{"compound": "N-on-Si substitutional center near the interface of SiO2 with the polar basal planes of 4H-SiC", "system": "in 4H-SiC, 0.6 Å from C-face SiO2/4H-SiC(000-1) interface 2, site coordinated by 4 C", "method": "r²SCAN", "remark": "one site in one model; includes a wider rearrangement of the stack; its depth differs with its charge; the same calculation in HSE06 missed its lab check", "effective correlation energy U_eff at charge state +2 [eV]": 0.62, "effective correlation energy U_eff at charge state +1 [eV]": 2.62}
{"compound": "interstitial H atom near the interface of Al0.5Ga0.5N strained in-plane to GaN(0001)", "system": "interface 1 (Ga-polar (0001) GaN vs Al0.5Ga0.5N), 6.3 Å into Al0.5Ga0.5N, nearest neighbours 1 Ga + 1 N for charge +1, 2 Al + 1 Ga for charge -1", "method": "r²SCAN", "remark": "one site in one model; the H stays a proton, with its electrons on the stack's own atoms; its depth differs with its charge; the same calculation in HSE06 missed its lab check", "effective correlation energy U_eff at charge state 0 [eV]": -1.61}